First-principles data

Q: What does transition-state theory on r2SCAN+rVV10 give for the reaction [C4H9S]* + MoCl5 → Cl* + [C4H9S]MoCl4 at a full inhibitor layer of butanethiol (bound by BuSH → C4H9S* + ½ H2; 5.3 per nm²) on W(110) + (2×1)-O(3-fold hollow) at θ = 1/2 (cell footprint 1.70 nm², gas pressure set to 10 Pa) (remark: not checked against measurements; each molecule is taken to wait as the bound ion; with estimated vibrations)?
A: The EA (Arrhenius) for volatile product desorption at 400 °C is 1.50 eV, the log10 of the pre-exponential factor for product desorption in s⁻¹ at 400 °C is 19.5 and the log10[k_des(product) (s⁻¹)] at 400 °C is 8.2.

Q: What does ωB97M-V//r2SCAN+rVV10 give for HfCl4 adsorbed on a full inhibitor layer of pivalic acid (bound by tBuCOOH + OH* → C5H9O2* + H2O; 3.3 per nm²) on amorphous HfO2 with 6.7 OH per nm² (1.19 nm² cell) (remark: not checked against measurements; it binds more strongly between the inhibitors; one patch of a glass that a learned potential made)?
A: The molecular ΔE_ads (negative for binding) is -0.54 eV.

Q: What does transition-state theory on rev-vdW-DF2//r2SCAN+rVV10 give for bis(cyclopentadienyl)cobalt adsorbed on a full inhibitor layer of (dimethylamino)trimethylsilane (bound by SiMe3(NMe2) → SiC5H14N* + ½ H2; 1.9 per nm²), less one molecule per cell, on clean Ru(0001) surface (surface cell area 1.57 nm²) (remark: not checked against measurements; with estimated vibrations)?
A: The Arrhenius Ea for molecular desorption at 250 °C is 1.39 eV, the log10 of the molecular desorption rate constant in s⁻¹ at 150 °C is 1.3, the log10 of the molecular desorption rate constant in s⁻¹ at 250 °C is 4.5 and the log10 of the molecular desorption rate constant in s⁻¹ at 350 °C is 6.6.

Q: What does transition-state theory on HSE06-D3(BJ)//r2SCAN+rVV10 give for the reaction RuCp2 → Ru(C5H5)* + C5H5* (opening one of the surface's Si-O bonds; RuCp2 = bis(cyclopentadienyl)ruthenium) on amorphous SiO2 with Si-bound CH3 groups at an areal density of 4.1 nm⁻² (cell footprint 1.45 nm², gas pressure set to 10 Pa) (remark: r2SCAN+rVV10 missed its lab check on sticking probabilities; may include the release of crowding strain; one patch of a glass that a learned potential made; the saddle may be that of another motion; the slab may have a lower form)?
A: The Arrhenius Ea of the reaction from the adsorbed state at 250 °C is 4.60 eV, the log k (base 10, k in s⁻¹) for the surface reaction from the adsorbed state at 250 °C is -31.8, the log10 of the rate constant of the reverse reaction in s⁻¹ at 250 °C is 10.1 and the lg(rf / s⁻¹) per site, reverse reaction excluded, T = 250 °C is -39.0.

Q: What does r2SCAN+rVV10 give for an inhibitor layer of trichloro(propyl)silane (bound by Si(nPr)Cl3 → SiC3H7Cl2* + Cl*) on TiN (100), bare (surface cell area 1.78 nm²) (remark: this method missed its lab check on layers' densities and losses; its electronic state is in doubt)?
A: The θ_sat, until sites run out or further molecules gain over 0.7 eV less than the first is 1.7 molecules per nm².

Q: What does r2SCAN+rVV10 give for tricarbonyl(trimethylenemethane)ruthenium adsorbed on Cl-covered Cu(100) (θ = 0.5 ML, fourfold hollow, c(2×2)) (surface cell area 1.01 nm²) (remark: not checked against measurements)?
A: The molecular ΔE_ads (negative for binding) is -0.47 eV.

Task: estimate the transition-state theory on rev-vdW-DF2//r2SCAN+rVV10 result for tricarbonyl(trimethylenemethane)ruthenium adsorbed on a full inhibitor layer of phenol (bound by phenol → C6H5O* + H*; 1.7 per nm²) on amorphous Si3N4 with surface densities of 4.3 NH2 and 4.3 NH per nm² (cell footprint 1.16 nm², gas pressure set to 10 Pa) (remark: not checked against measurements; one patch of a glass that a learned potential made; the slab has a lower form; with estimated vibrations).
Answer: log10(equilibrium coverage) of the molecularly adsorbed species at 250 °C, as a fraction of sites and with reactions neglected -8.3

Task: estimate the transition-state theory on optB88-vdW//r2SCAN+rVV10 result for MoF6 adsorbed on a full inhibitor layer of butanethiol (bound by BuSH → C4H9S* + ½ H2; 5.9 per nm²), less one molecule per cell, on clean Mo(110) surface (surface cell area 1.54 nm²) (remark: not checked against measurements; with estimated vibrations).
Answer: Arrhenius Ea for molecular desorption at 400 °C 1.96 eV, log10 of the molecular desorption rate constant in s⁻¹ at 250 °C -2.7, log10 of the molecular desorption rate constant in s⁻¹ at 400 °C 1.6 and log10 of the molecular desorption rate constant in s⁻¹ at 550 °C 4.2